Computed values

| compound | system | method | remark | result |
|---|---|---|---|---|
| a-HfO2 (6.7 OH/nm²) | reaction O-H* + HfCl4 → O-HfCl3* + HCl at a full inhibitor layer of butyltrihydroxysilane (bound by Si(nBu)(OH)3 + OH* → SiC4H11O3* + H2O; 4.2 per nm²), in-plane cell area 1.19 nm² | r2SCAN+rVV10 | an unconfirmed saddle; one patch of a glass that a learned potential made; other bonds change too; the reference layer relaxed to a lower form | r‡(H–Cl) for the reacting atoms 1.31 Å; r‡(Hf–O) for the reacting atoms 2.11 Å; TS O–H distance (reacting, shortest of 3) 0.97 Å; transition-state O···H separation, maximum of 3 reacting pairs 3.19 Å; r‡(Hf–Cl) for the reacting atoms 3.34 Å |
| a-SiO2 (4.1 OH/nm²) | reaction O-H* + MoO2Cl2 → O-MoO2Cl* + HCl at a full inhibitor layer of (dimethylamino)dimethyl(3,3,3-trifluoropropyl)silane (bound by SiMe2(C2H4CF3)(NMe2) + H* → SiC5H10F3* + C2H7N; 2.1 per nm²), in-plane cell area 1.45 nm² | r2SCAN+rVV10 | an unconfirmed saddle; one patch of a glass that a learned potential made; the slab has a lower form | r‡(H–Cl) for the reacting atoms 1.34 Å; r‡(Mo–O) for the reacting atoms 1.92 Å; TS O–H distance (reacting, shortest of 3) 0.98 Å; transition-state O···H separation, maximum of 3 reacting pairs 1.70 Å; r‡(Mo–Cl) for the reacting atoms 3.10 Å |
| a-Al2O3 (7.2 OH/nm²) | reaction O-H* + MoO2Cl2 → O-MoO2Cl* + HCl at a full inhibitor layer of octylphosphonic acid (bound by OctPO3H2 → OctPO3H2*; 4.5 per nm²), in-plane cell area 1.11 nm² | r2SCAN+rVV10 | an unconfirmed saddle; one patch of a glass that a learned potential made; the reference layer relaxed to a lower form; the slab has a lower form | r‡(H–Cl) for the reacting atoms 1.42 Å; r‡(Mo–O) for the reacting atoms 2.25 Å; r‡(O–H) for the reacting atoms 1.43 Å; r‡(Mo–Cl) for the reacting atoms 3.14 Å |
| bare cubic TaN(100), distorted | reaction [C4H9O3P]H* + MoCl5 → [C4H9O3P]MoCl4* + HCl at a full inhibitor layer of butylphosphonic acid (bound by BuPO3H2 → PC4H10O3* + ½ H2; 5.2 per nm²), 1.54 nm² cell | r2SCAN+rVV10 | the ideal slab's distortion is peculiar to this cell | r‡(H–Cl) for the reacting atoms 1.32 Å; r‡(Mo–O) for the reacting atoms 2.72 Å; r‡(O–H) for the reacting atoms 2.71 Å; r‡(Mo–Cl) for the reacting atoms 2.55 Å |
| amorphous WO3 with 4.1 OH/nm² (model of the native oxide on W) | reaction O-H* + MoO2Cl2 → O-MoO2Cl* + HCl at a full inhibitor layer of butylphosphonic acid (bound by BuPO3H2 + OH* → PC4H10O3* + H2O; 1.4 per nm²), in-plane cell area 1.46 nm² | r2SCAN+rVV10 | an unconfirmed saddle; one patch of a glass that a learned potential made | r‡(H–Cl) for the reacting atoms 1.35 Å; r‡(Mo–O) for the reacting atoms 1.79 Å; r‡(O–H) for the reacting atoms 1.52 Å; r‡(Mo–Cl) for the reacting atoms 3.26 Å |